Calculated properties

We ran r2SCAN ΔSCF on r2SCAN+rVV10 geometries on an N atom (in C3H9NOZr; bonded to 2 C and Zr) of the adsorbed product of the step (O)2Zr(NEtMe)2* + H2O → (O)2Zr(NEtMe)(OH)* + HNEtMe (earlier: Zr(NEtMe)4 binds at O-H and loses NEtMe as HNEtMe, then the grafted group loses NEtMe as HNEtMe to another O-H) on ZrO$_2$(-111) (monoclinic, hydroxylated, bridging OH at 4.5 nm⁻²) (0.75 nm⁻² coverage) (remark: its lab check passed, but had no case like this; the product may have lower forms) and found that its binding energy E$_b$ of the nitrogen 1s level with respect to the vacuum level of the surface without adsorbates (calibrated to one measured line) is 402.20 eV.

When an N atom (in C10H24N3W; bonded to C and W) of the adsorbed product of the step O-H* + W(NtBu)2(NMe2)2 → O-W(NtBu)2(NMe2)* + HNMe2 on hydroxylated monoclinic HfO2(-111), with 2.3 terminal OH and 2.3 bridging OH per nm² (coverage 0.76 per nm²) is calculated with HSE06 ΔSCF on r2SCAN+rVV10 geometries (remark: its lab check passed, but had no case like this; the product may have lower forms), the binding energy E$_b$ of the nitrogen 1s level with respect to the vacuum level of the surface without adsorbates (calibrated to one measured line) is 402.50 eV.

When an N atom (bonded to H, C and Si, and to Si of the surface; donating an H bond to N; N-C 1.51 Å, N-Si 2.17 Å, N-surface Si 1.74 Å) of intact adsorbed SiH2(NHtBu)2 on adsorbate-free β-Si$_3$N$_4$(0001) (0.67 nm⁻² coverage) is calculated with r2SCAN ΔSCF on r2SCAN+rVV10 geometries (remark: its lab check passed, but had no case like this; the surface is metastable, as it has a lower form; partly dissociated, with a bond stretched by over 18%; at best metastable, as a reacted form is lower), the binding energy E$_b$ of the nitrogen 1s level with respect to the vacuum level of the surface without adsorbates (calibrated to one measured line) is 403.85 eV, the N 1s chemical shift referenced to the substrate's own N 1s line is 1.21 eV, the initial-state N 1s chemical shift referenced to the substrate signal is 0.98 eV and the screening component of the substrate-referenced nitrogen 1s binding-energy shift is 0.23 eV.

We ran HSE06 ΔSCF on r2SCAN+rVV10 geometries on an N atom (in C4H11N2Sb; bonded to 2 C and Sb; accepting an H bond from O) of the adsorbed product of the step O-Sb(NMe2)2* + H → O-Sb(NMe2)(NMeCH2)* + H2 (earlier: Sb(NMe2)3 binds at O-H and loses NMe2 as HNMe2) on α-cristobalite SiO2(101) with 4.9 single silanols per nm² (coverage 0.61 per nm²) (remark: its lab check passed, but had no case like this; the product may have lower forms; less sure, as electrons probably drifted into a level that the hole pulls down) and found that its binding energy E$_b$ of the nitrogen 1s level with respect to the vacuum level of the surface without adsorbates (calibrated to one measured line) is 404.14 eV.